Computed values

We ran DFT (r2SCAN) on ZrMgLa2O (P4/mmm) and found that its 5d orbital population per La atom (occupied states) is 2.5, its centre of gravity of the occupied La 5d states with respect to the Fermi energy is -1.29 eV, its 4f orbital population per La atom (occupied states) is 0.1, its centre of gravity of the occupied La 4f states with respect to the Fermi energy is -1.41 eV, its 4d orbital population per Zr atom (occupied states) is 2.7 and its centre of gravity of the occupied Zr 4d states with respect to the Fermi energy is -1.59 eV. We ran DFT (r2SCAN) on SnLa4GeN (Cmcm) and found that its 5d orbital population per La atom (occupied states) is 1.8, its centre of gravity of the occupied La 5d states with respect to the Fermi energy is -2.19 eV, its 4f orbital population per La atom (occupied states) is 0.2, its centre of gravity of the occupied La 4f states with respect to the Fermi energy is -1.92 eV, its 5s orbital population per Sn atom (occupied states) is 1.4 and its centre of gravity of the occupied Sn 5s states with respect to the Fermi energy is -7.10 eV. When C24H42As2Br2Pd (P-1) is calculated with r2SCAN+rVV10, the 4d orbital population per Pd atom (occupied states) is 9.1, the DOS-weighted average of E − E_VBM over occupied Pd 4d states is -1.70 eV, the 2p orbital population per C atom (occupied states) is 3.3, the 4s orbital population per As atom (occupied states) is 1.4, the DOS-weighted average of E − E_VBM over occupied As 4s states is -10.68 eV and the 4p orbital population per As atom (occupied states) is 2.8. We ran DFT (r2SCAN) on Mg2In3Ga2 (P-1) and found that its 5s orbital population per In atom (occupied states) is 1.2, its centre of gravity of the occupied In 5s states with respect to the Fermi energy is -5.38 eV, its 5p orbital population per In atom (occupied states) is 2.2, its centre of gravity of the occupied In 5p states with respect to the Fermi energy is -3.38 eV, its 4s orbital population per Ga atom (occupied states) is 1.3 and its centre of gravity of the occupied Ga 4s states with respect to the Fermi energy is -6.45 eV.